Computed values

At the r2SCAN level, GdNi2SiH [Cmcm] shows a 5d-projected electron count per Gd site in the occupied bands of 2.3, a DOS-weighted average of E − EF over occupied Gd 5d states of -3.26 eV, a 4f-projected electron count per Gd site in the occupied bands of 7.1, a DOS-weighted average of E − EF over occupied Gd 4f states of -5.21 eV, a 3d-projected electron count per Ni site in the occupied bands of 8.9 and a DOS-weighted average of E − EF over occupied Ni 3d states of -2.27 eV.
At the r2SCAN level, La2MgPd3Zn4 [P-4m2] shows a stiffness matrix element C11 of 102 GPa, a stiffness matrix element C12 of 68.9 GPa, a stiffness matrix element C13 of 74.0 GPa, a stiffness matrix element C33 of 121 GPa, a stiffness matrix element C44 of 33.1 GPa and a stiffness matrix element C66 of 20.5 GPa.
According to r2SCAN, TaMgTeO6 [P-31c] has a volume magnetization μ0M of 0.11 T and a spin polarization P at the Fermi energy of 35 %.
According to r2SCAN+U shifted to the HSE06 gap, WIn2O4 [P-3m1] has an ordinary-ray index of refraction at a wavelength of 589 nm of 2.48 and a refractive index along the c axis at 589 nm of 2.26.
According to r2SCAN+U, NiSrF4 [P2_1/c] has an E_form of -3.3 eV/atom.
According to HSE06, IrCs3F6 [C2/m] has a calculated direct band gap of 4.74 eV, a calculated band gap with SOC of 4.24 eV and a calculated smallest same-k valence-to-conduction gap with SOC of 4.28 eV.
At the r2SCAN level, ZnHgLi2Cl6 [R3] shows an energy offset between the first and second valence bands of 0.00 eV.
According to r2SCAN, Fe2NiPt6 [Fmmm] has a magnitude of the Fe spin magnetic moment with spin-orbit coupling of 3.44 μB, a magnitude of the Ni spin magnetic moment with spin-orbit coupling of 1.00 μB, a magnitude of the Pt spin magnetic moment with spin-orbit coupling of 0.40 μB and a total spin magnetic moment with spin-orbit coupling of 9.98 μB per formula unit.
According to r2SCAN, Zn2Cu3Pd4 [P-3m1] has an average Pd Bader charge of -0.36 e, an average Cu Bader charge of 0.16 e and an average Zn Bader charge of 0.49 e.
According to r2SCAN, Zr4IrCu [P4/mmm] has a first-neighbor distance r(Zr–Ir) of 2.84 Å and a first-neighbor distance r(Zr–Cu) of 2.88 Å.
According to r2SCAN, InZn7Y2 [P-4m2] has a volume per atom of 19 Å^3/atom.
According to r2SCAN+rVV10 shifted to the HSE06 gap, ScYS2Br2 [Pmm2] has a real part of the refractive index for E ∥ a at 589 nm of 2.31, a b-axis refractive index at 589 nm of 2.38 and a refractive index along the c axis at 589 nm of 2.18.